Calculations on Ti3NbAl8 in Cm with r2SCAN yield a mean nearest-neighbour (NN) distance of titanium for a coordination number of 12 of 2.825 Å and a mean nearest-neighbour (NN) distance of niobium for a coordination number of 12 of 2.834 Å.
Calculations on Sr2TiNbB8 in Immm with r2SCAN yield a mean nearest-neighbour (NN) distance of titanium for a coordination number of 12 of 2.416 Å.